Crystal & Symmetry & Case & Method & Remark & Result \\
\hline
rearranged form of amorphous Al2O3 with F & - & one impact of a neutral 25 eV H atom, incident along the normal, on a line that passes 1.32 Å from F 0.7 Å above the top and 1.45 Å from Al 0.5 Å below the top, slab at 0 K, depths below the host's highest atom, negative above it & r2SCAN molecular dynamics & one trajectory, not a mean; a learned potential made the glass & depth of the projectile (at 0.1 fs) -3.23 Å; depth of the projectile (at 1 fs) -2.60 Å; depth of the projectile (at 2 fs) -1.97 Å; depth of the projectile (at 2.9 fs) -1.34 Å; depth of the projectile (at 3.8 fs) -0.72 Å; depth of the projectile (at 4.7 fs) -0.09 Å \\
indium gallium oxide (amorphous, 2 In per 1 Ga) & - & Ga atom (bonded to 4 O; to 5 O without the defect; 3.24 Å from the defect) at two interstitial H from a split H2 (charge 0; as one H on metal and a hydroxyl; the metals nearest to either H are In at 1.7 Å, Ga at 2.5 Å, In at 2.7 Å, In at 2.8 Å and In at 3.0 Å) & r²SCAN & not checked against measurements; a learned potential made the glass; with the core hole its sign may differ & initial-state Ga 1s binding-energy shift (relative to its element's mean in the defect-free film) 0.03 eV; initial-state Ga 1s binding-energy shift (relative to the same atom without the defect) 0.04 eV \\
In solute atom at the [1$\bar{1}$0]-axis Σ11 symmetric tilt CSL boundary on the (113) plane of fcc Rh & - & most stable site, one solute atom per 0.84 nm² & r²SCAN & - & shortest In-Rh distance from the solute 2.74 Å; Bader charge of the In solute 0.80 e; Voronoi volume of the In solute 15.4 Å³ \\
dangling bond of C3≡Si• type near the Al$_2$O$_3$/4H-SiC(0001) interface & - & 0.8 Å into the 4H-SiC from interface 1, the Si face, (0001), of 4H-SiC against Al2O3, total charge 0, reaction: Si• + HCl → Si-Cl + H & HSE & one path at one site in one model; the start was held apart, and is no minimum; the path dips below its end; not checked against measurements & reaction energy (final less initial state) -0.72 eV \\
Mo-O hydrolysis step in acidic wet etching of MoO$_3$ (modeled by the MoO$_2$(OH)-OMoO$_2$OH cluster) with aqueous H$_3$O⁺ & - & 4 further explicit waters, etchant at 1 mol/L, hydrolysis & PBE0-D3(BJ)/SMD//B3LYP-D4 & this method missed its lab check; the change with temperature is unreliable; the metal has fewer neighbors than in many solids, so may react far more easily than its film; the metal may hold too few waters; ωB97M-V's barriers on metals are below measured ones; forms with a further bridge, which can be much lower, were left out & log10 of the Eyring rate per bond in s⁻¹ (80 °C, 1 mol/L of etchant) 1.4; log10 of the Eyring rate per bond in s⁻¹ (160 °C, 1 mol/L of etchant) 1.5 \\
orthorhombic Hf$_{0.5}$Zr$_{0.5}$O$_2$ MIM structure with W(001) electrodes & - & Hf atom (bonded to 3 O at 2.03 to 2.10 Å, 2 W at 3.12 to 3.29 Å and 1 Hf at 3.39 Å; 2.3 Å from the defect's centre; 2.1 Å into the orthorhombic Hf0.5Zr0.5O2 from the electrode's outer plane that the polarization points towards) at an O vacancy (4.1 Å into the orthorhombic Hf0.5Zr0.5O2 from the electrode's outer plane that the polarization points towards) in a stack & PBEsol ΔSCF on r2SCAN geometries & atoms' shifts narrowly missed their lab check; one small model of the interface; the frozen core made Hf's shifts 21% too large in test molecules & core-level Hf 4f binding-energy shift (relative to the same atom without the defect) -0.34 eV; initial-state part of the Hf 4f shift (relative to the same atom without the defect) -0.21 eV; final-state (screening) part of the Hf 4f shift (relative to the same atom without the defect) -0.13 eV \\
Mn2 cluster adsorbed on clean MgO(100) & - & lowest form found, unreacted with the surface & rev-vdW-DF2 & the same calculation in r2SCAN+rVV10 missed its lab check & binding energy per atom against isolated adatoms (positive if bound) 0.29 eV; energy to detach one atom as an isolated adatom 0.57 eV; binding energy per atom against free atoms (positive if bound) 1.15 eV \\
W(110) (clean surface) & - & Cl atom (bonded to Si) of intact adsorbed SiCl4, coverage 0.88 per nm² & RPBE ΔSCF on r2SCAN+rVV10 geometries & not checked against measurements; at best metastable, as a reacted form is lower; a charge-transfer final state, so the main line may lie higher & core-level Cl 2p3/2 binding-energy shift (relative to Cl bonded to Si in gaseous SiCl4, after adding the adsorbate-free surface's work function) -1.32 eV \\
WC & P-6m2 & Zn on W's site & r²SCAN & not checked against measurements & solution energy (against bulk Zn and bulk W) 4.81 eV \\
α-cristobalite SiO2(101) with 4.9 single silanols per nm² & - & surface O atom (bonded to Si, and to Sb of the adsorbate; 0.4 Å below the adsorbate-free surface's top heavy atom) beside the adsorbed product of the step O-Sb(OEt)2* + Sb(SiMe3)3 → O-Sb(OEt)(Sb(SiMe3)2)* + SiMe3(OEt) (earlier: Sb(OEt)3 binds at O-H and loses OEt as EtOH), coverage 0.61 per nm² & HSE06 ΔSCF on r2SCAN+rVV10 geometries & its lab check passed, but had no case like this; the product may have lower forms; less sure, as electrons probably drifted into a level that the hole pulls down & core-level O 1s binding energy (from the vacuum level of the adsorbate-free surface, calibrated to one measured line) 536.65 eV; core-level O 1s binding-energy shift (relative to the substrate's own line) -1.30 eV \\
Ge (Fd-3m) with Se on 3.12% of the Ge sites (1.4×10²¹ cm⁻³) & - & periodic array of neutral dopants, at the undoped r2SCAN lattice & r²SCAN & not checked against measurements & calculated change in the band gap from the dopants' lattice strain alone -0.054 eV \\
H-Si(110) surface with each top Si atom singly terminated & - & etch step (*Si)(*SiH)SiF2 + HF(g) + HF(g) → (*Si)SiF3 + *SiH2 + HF(g) (HF breaking the Si-Si chain bond, with a second HF as the proton's relay; once the site has reacted with 1 HF), 1.25 nm² cell & r2SCAN+rVV10 & not checked against measurements & co-adsorption energy of both molecules before reaction (negative if bound) -0.73 eV; reaction energy (from the separated reactants to the separated products, at the best site found) -0.92 eV \\
free-standing ZrO$_2$ slab (parent phase: monoclinic P21/c, orientation: (001), cation layers: 6) & - & 2×1 cell, bare, doped with 1 Al for Zr and 1 interstitial H per 54 Å² cell, dopants in the outermost cation layer & one-shot HSE06 on r2SCAN+rVV10 orbitals and geometries & not checked against measurements; includes a lasting rearrangement of the host & solution energy (taking up corundum and H2O and giving off monoclinic ZrO2) -0.714 eV per Al \\
amorphous multicomponent oxide with In, Ga and Zn cations in a mole ratio of 3:2:1 & - & In atom (bonded to 6 O; 3.85 Å from the defect) at an O vacancy holding two H (charge 0; as two H on metals; the missing O was bonded to 2 In and 1 Ga; nearest metals Ga at 2.0 Å, In at 2.0 Å, In at 2.2 Å, Ga at 3.2 Å and Ga at 3.4 Å) & r²SCAN & not checked against measurements; a learned potential made the glass; with the core hole its sign may differ & initial-state In 1s binding-energy shift (relative to its element's mean in the defect-free film) 0.06 eV; initial-state In 1s binding-energy shift (relative to the same atom without the defect) 0.01 eV \\
zinc-blende GaAs & F-43m & Mg on Ga's site next to N on As's site, charge -1, atom: Ga with 1 N at 2.02 Å and 3 As at 2.48 to 2.53 Å, 2.0 Å from the defect & PBEsol ΔSCF on r2SCAN geometries & such values missed their lab check, which had only other elements; one k-point can split like atoms by about 0.3 eV & core-level Ga 2p binding-energy shift (relative to the perfect crystal) -0.01 eV \\
zinc-blende boron phosphide & - & bromine-for-phosphorus substitution (Br$_\text{P}$) & r²SCAN & - & unpaired electrons (charge +2) 0.0; unpaired electrons (charge +1) 1; unpaired electrons (charge 0) 0.0; local moment on the Br atom (charge +1, in its PAW sphere) 0.04 μB \\